When the reaction Al(iPr-amd)* → Al* + iPr-amd* on Al/Cu-terminated η2-CuAl(001) (axes b < c < a) (iPr-amd: N,N'-diisopropylacetamidinate) is calculated with harmonic transition-state theory on r2SCAN+rVV10//rev-vdW-DF2 (remark: the same calculation in rev-vdW-DF2 missed its lab check on barriers), the log₁₀ of the forward rate constant kf (s⁻¹) at 200 °C is 4.1, the log₁₀ of the forward rate constant kf (s⁻¹) at 300 °C is 5.6, the log₁₀ of the forward rate constant kf (s⁻¹) at 400 °C is 6.6 and the log10 of the reverse reaction rate per site in s⁻¹ at unit coverages and 300 °C is 2.6.